1. Se8SiTa4 [F-43m], (001) slab, 10.3 Å thick: r2SCAN meta-GGA surface energy 0.24 J/m²
2. C40 tantalum disilicide [P6422], (11-20) slab, 7.9 Å thick: HSEsol (remark: doubtful: it includes the strain energy of another functional's geometry) surface energy 2.64 J/m²
3. AlIrMgZr [F-43m], (110) slab, 6.8 Å thick: r2SCAN meta-GGA surface energy 1.66 J/m²
4. CuPd3Zn [Cmcm], (001) slab, 8.1 Å thick: HSE12s (remark: doubtful: it includes the strain energy of another functional's geometry) surface energy 1.34 J/m²
5. GaNb [I41/amd], (001) slab, 4.9 Å thick: r²SCAN+D3(BJ)-ATM surface energy 1.94 J/m²
6. BaGaGeH [P3m1], (11-20) surface, 4.3 Å film: DFT-LDA (remark: doubtful: it includes the strain energy of another functional's geometry) surface energy 0.93 J/m²
7. AgC2Nb4Sn [P-6m2], (11-20) slab, 6.3 Å thick: r²SCAN+D3(BJ) surface energy 2.49 J/m²
8. Ni2SiZr [P63/mmc], (10-10) slab, 3.4 Å thick: HSE06 hybrid DFT (remark: doubtful: it includes the strain energy of another functional's geometry) surface energy 2.66 J/m²
9. AuZn5 [P21/m], (100) slab, 7.7 Å thick: HSE06 hybrid DFT (remark: doubtful: it includes the strain energy of another functional's geometry) surface energy 1.03 J/m²
10. BiMg3Y4 [R-3m], (11-20) slab, 10.6 Å thick: WC (remark: doubtful: it includes the strain energy of another functional's geometry) surface energy 1.02 J/m²
11. Ta8Pt [Fmmm], (001) surface, 6.8 Å film: EAM (force field) surface energy 2.06 J/m²
12. Zr4NbZn5 [P4/mmm], (110) surface, 7.1 Å film: HSEsol (remark: doubtful: it includes the strain energy of another functional's geometry) surface energy 1.97 J/m²
13. Ir2Sn2Zn [P-3m1], (11-20) slab, 8.7 Å thick: HSE06 hybrid DFT (remark: doubtful: it includes the strain energy of another functional's geometry) surface energy 1.23 J/m²
14. Mg8Pt6Sc [R-3], (11-20) slab, 7.7 Å thick: DFT (PBEsol) surface energy 1.44 J/m²
15. MgScS2 [R-3m], (11-20) surface, 7.2 Å film: r²SCAN+rVV10 surface energy 1.26 J/m²
16. Al3Nb2Ru [P63/mmc], (10-10) slab, 4.5 Å thick: HSE06 hybrid DFT (remark: doubtful: it includes the strain energy of another functional's geometry) surface energy 1.93 J/m²
17. Ti7Cr6 [R-3m], (10-11) surface, 8.2 Å film: HSE06 hybrid DFT (remark: doubtful: it includes the strain energy of another functional's geometry) surface energy 2.50 J/m²
18. Li2O4PbRb2 [C2/m], (010) slab, 3.4 Å thick: DFT-LDA (remark: doubtful: it includes the strain energy of another functional's geometry) surface energy 0.80 J/m²
19. Ba2BiKO5 [Immm], (100) slab, 8.6 Å thick: vdW-DF3-opt2 (remark: doubtful: it includes the strain energy of another functional's geometry) surface energy 0.60 J/m²
20. In3Ga2As4Sb [Cm], (010) surface, 8.5 Å film: r2SCAN meta-GGA surface energy 0.55 J/m²
21. CuMg4Rh [I422], (100) slab, 6.3 Å thick: WC (remark: doubtful: it includes the strain energy of another functional's geometry) surface energy 1.48 J/m²
22. PtSbTe [P213], (001) slab, 13.1 Å thick: DFT (PBEsol) surface energy 0.51 J/m²
23. Ca4ClIN2 [R-3m], (11-20) slab, 5.5 Å thick: PET-OMAD-S (machine-learned potential) surface energy 0.86 J/m²
24. Al3Ge2Mg3Zn [P-62m], (10-10) slab, 17.5 Å thick: HSE06 hybrid DFT (remark: doubtful: it includes the strain energy of another functional's geometry) surface energy 0.79 J/m²